Calculated properties

At the r²SCAN level, Ru2RhNiAl4 [P4mm] shows an atomic volume of 12.9 Å3/atom.
According to PBEsol+U, ZnMnPbF₆ [P312, No. 149] has a total magnetic moment per atom of 0.56 μB per atom.
According to GGA-PBEsol, Zn₂TlCsP₂ [P3̄m1, No. 164] has a calculated lowest direct bandgap of 0.717 eV.
According to SG4, Zn₃Pb₂SeTe₄ [I4mm, No. 107] has a DOS within ~0.2 eV of EF of 0.348 states/eV per atom.
According to HSE06, Al₄GaPSb₄ [R3m, No. 160] has a calculated lowest direct bandgap of 0.793 eV.
According to GGA-PBEsol, CrNaSe₂ [P3̄m1, No. 164] (remark: doubtful) has a mh* (harmonic average over directions) of 3.114 m₀.
According to PBEsol+D3(BJ)+U, kesterite ZnCu₂GeTe₄ (uniaxial strain ∥ [001]: +1%) has an energy relative to the unstrained structure of 0.333 meV per atom and an applied uniaxial stress (σ > 0 for tension) of 0.435 GPa.
At the MACE-MPA-0 (machine-learned potential) level, Zn₄Mg₄S₇Se [P3m1, No. 156] ((101̄0) biaxial strain, ε = -1.5%) shows an energy relative to the unstrained structure of 3.145 meV per atom and a mean in-plane stress σ∥ (positive = tensile) of -1.523 GPa.
According to r²SCAN+D3(BJ), AlYI [P3̄m1, No. 164] has a DOS within ~0.2 eV of EF of 0.336 states/eV per atom.
At the GGA-PBEsol level, ZrAl6 [C2/m] shows a calculated density of 3.468 g/cc, an avg. NN distance rNN of 2.817 Å, a unit-cell edge length a of 9.887 Å, a b-axis lattice constant of 2.873 Å, a c-axis length of 8.650 Å and a conventional unit cell angle β of 99.47 °.
At the B3PW91 level, Ca₂Si₃O₈ [C2/m, No. 12] ((001) biaxial strain, ε = -0.5%) shows an energy at which optical absorption first reaches 10 per micrometre of 8.160 eV, an optical reflectance for 589 nm light of 6.707 %, a refractive index at 589 nm of 1.699, an imaginary part of the refractive index at 589 nm of 0.000, a refractive index at 193 nm of 1.855 and an imaginary part of the refractive index at 193 nm of 0.000.
According to r²SCAN, RuAgCu2 [P2/m] (+1.2% biaxial strain in the (001) plane) has a unit-cell edge length a of 4.759 Å, a b-axis lattice constant of 2.576 Å, a c-axis length of 4.902 Å, a calculated density of 10.09 g/cc, an avg. NN distance rNN of 2.576 Å and a shortest Cu nearest-neighbour distance of 2.576 Å.
At the r²SCAN level, Pb4SrTe5 [R-3m] (-1.6% biaxial strain in the (0001) plane) shows a unit-cell edge length a of 4.575 Å, a c-axis length of 57.93 Å, a calculated density of 7.373 g/cc, an avg. NN distance rNN of 3.266 Å, a shortest Sr nearest-neighbour distance of 3.318 Å and a longest Sr bond length in the first coordination shell of 3.318 Å.
According to r²SCAN, FeHfAs [P6̄2m, No. 189] (remark: not the ground state; doubtful) has an atomic volume of 15.2 Å3/atom.
According to GGA-PBEsol, TlK₂CsCl₄ [P2/m, No. 10] ((010) biaxial strain, ε = +1%) has an atomic volume of 33.6 Å3/atom.
According to r²SCAN+SOC, IrBa₂O₆ [Fm3̄m, No. 225] ((110) biaxial strain, ε = +1.5%) has an atomic volume of 15.4 Å3/atom.